Experiment gives NbN (Fm-3m) a density of 8.3 g/cm³ (δ, cubic) and a = 4.419 Å (rock-salt). Within r2SCAN meta-GGA, NbN (Fm-3m) is found to have a density of 8.276 g/cm³, a mean distance to the nearest neighbour of 2.205 Å, a lattice constant a of 4.411 Å and a shortest distance from Nb to another atom of 2.205 Å.